crystal  case  functional  remark  result
O_3≡Si• defect near the interface of SiO$_{2}$ on the polar faces of 4H-SiC  4.6 Å into the amorphous SiO2 from interface 1, the Si face, (0001), of 4H-SiC against SiO2, total charge 0, reaction: Si• + H2S → Si-SH + H  LC-ωPBE  one path at one site in one model; an end point may not be fully relaxed; the path dips below its start; not checked against measurements  E$_{a}$,fwd 0.42 eV; energy of the final state relative to the initial state 0.22 eV
a-GaZnO (Ga:Zn = 5:1)  O atom (bonded to 3 Ga; 3.00 Å from the defect) at an O vacancy with one H 4.0 Å away (charge +1; as H on metal; the missing O was bonded to 3 Ga; the metals nearest to the vacant site are Ga at 1.7 Å, Ga at 2.1 Å, Ga at 2.4 Å, Ga at 3.0 Å and Ga at 3.4 Å)  LAK on r2SCAN geometries  such values missed their lab check; a learned potential made the glass; includes a lasting rearrangement of the glass  C_Q (e²qQ/h) of ¹⁷O 4.02 MHz